Simulation summary

compound & space group & method & excess enthalpy over a mechanical mixture of R3c BiAlO₃ and R3c BiLaO₃ [meV/atom] \\
\hline
Bi₂LaAlO₆ & R3 & r²SCAN & 118.4 \\